DFT-r2SCAN gives K₄Na₅Lu₉O₁₈ in P31m, no. 157 a net magnetic moment μ of 0.00 μ_B/atom.
r2SCAN+rVV10 gives MoO₃ in Ima2, no. 46 a net magnetic moment μ of 0.00 μ_B/atom.
r2SCAN+rVV10 predicts that KNa₂BN₂ in I4/mmm, no. 139 has a net magnetic moment μ of 0.00 μ_B/atom.
DFT-r2SCAN predicts that DyRu₂SiC in Cmcm, no. 63 (remark: 4f moments left out) has a net magnetic moment μ of 0.00 μ_B/atom.
DFT-r2SCAN gives Ca₂AlTaO₆ in R-3, no. 148 a net magnetic moment μ of 0.00 μ_B/atom.
DFT-PBE gives AlB2-type ThAl₂ a net magnetic moment μ of 0.00 μ_B/atom.
DFT-r2SCAN predicts that TlAsF₆ in R-3, no. 148 has a net magnetic moment μ of 0.00 μ_B/atom.
DFT-r2SCAN gives Sr3Ga2O5Se in P4/mmm a net magnetic moment μ of 0.00 μ_B/atom.
r2SCAN+rVV10 predicts that Tl₂Cu₂SiS₄ in C2/c, no. 15 has a net magnetic moment μ of 0.00 μ_B/atom.
r2SCAN+rVV10 predicts that Al₂GeS₄ in I4, no. 79 has a net magnetic moment μ of 0.00 μ_B/atom.
DFT-PBEsol predicts that YRh₂Si₂ in I4/mmm, no. 139 has a net magnetic moment μ of 0.00 μ_B/atom.
DFT-r2SCAN gives Li₂TeO₄ in C2/c, no. 15 a net magnetic moment μ of 0.00 μ_B/atom.